Calculated properties

[PBEsol+DMFT] MoO4Ta [P-421m]: maximum PM-phase persistent d-shell moment = 0.595 μB, max. instantaneous d moment = 1.705 μB, mass enhancement factor = 1.564
[HISS+SOC] In2NbTi3 [P4/mmm], at 10 GPa: cell volume per atom = 17.1 Å³ per atom
[PBEsol] AsHKNa [P3m1] (remark: doubtful): static dielectric constant = 13.1
[r²SCAN] Al3Cu3NbTa [P4mm], -3% biaxial strain in the (001) plane: frequency of the lowest Γ-point optical mode (negative values denote imaginary frequencies) = 110.8 1/cm
[PBEsol] Cu2S3Sn [Imm2], +1% biaxial strain in the (001) plane: frequency of the lowest Γ-point optical mode (negative values denote imaginary frequencies) = 64.84 1/cm
[PBEsol] Pd3Sc2Sn2 [R3m]: C33 = 185.7 GPa, C44 = 36.45 GPa, polycrystalline Poisson's ratio ν (Hill average) = 0.366, longitudinal sound velocity vl (polycrystalline) = 4.532 km s⁻¹, polycrystalline shear wave velocity = 2.083 km s⁻¹, elastic-constant Debye temperature TD = 263.0 K
[MACE-MPA-0 (machine-learned potential)] ScInGaN3 [P3m1]: C44 = 74.74 GPa, polycrystalline Poisson's ratio ν (Hill average) = 0.298, longitudinal sound velocity vl (polycrystalline) = 6.769 km s⁻¹, polycrystalline shear wave velocity = 3.630 km s⁻¹, elastic-constant Debye temperature TD = 537.1 K
[HSE06] Mg2Se3TeZn2 [R3m]: cell volume per atom = 26.2 Å³ per atom
[HSE06] Rh7Ti [Fm-3m]: cell volume per atom = 13.6 Å³ per atom
[HSE06] FRb3Te [Pm-3m], +2% biaxial strain in the (001) plane: computed direct gap Eg,dir = 2.788 eV, strain energy per atom = 3.400 meV/atom, mean in-plane stress σ∥ (positive = tensile) = 0.761 GPa
[PBEsol] AuLiTlY [F-43m] (remark: doubtful: the gap is so narrow that the bands may be crossed or inverted): computed direct gap Eg,dir = 1.052 eV
[LDA] Cd2MgS2Te [P3m1], +4.5% biaxial strain in the (0001) plane: cell volume per atom = 27.3 Å³ per atom